Computed values

HSE06 hybrid DFT run on AlIn3PAs3 (space group R3m, no. 160) (remark: without LO-TO splitting) finished: maximum zone-center phonon frequency (no LO-TO splitting) = 367 1/cm